Within rev-vdW-DF2//r²SCAN+rVV10, the etch step (*Si)2SiBr2 → the surface without it + SiBr2(g) (SiBr2 leaving; once the site has reacted with 1 Br2) on Br-terminated Si(100)-(2×1), one Br per dimer atom (in-plane supercell area: 1.18 nm2) (remark: r2SCAN+rVV10 missed its lab check on barriers; includes the strain of a crowded layer; one ligand starts as a bridge to another atom; other bonds change too) is found to have an activation energy of 0.96 eV, a reverse activation energy from the adsorbed products of 0.92 eV and an overall barrier height with desorption, max(Ej − Ei) for state j after state i of 0.96 eV.